Computed values

At the DFT-r2SCAN level, the Mg_Ru + C_i defect complex in elemental ruthenium (space group P63/mmc, #194) (96-site supercell, 4.51 Å apart, sharing 1 host neighbour, C beside 6 Ru) (remark: not checked against measurements; the interaction reaches far, so further shells and periodic images may matter) shows a binding energy (positive if they attract) of 0.080 eV.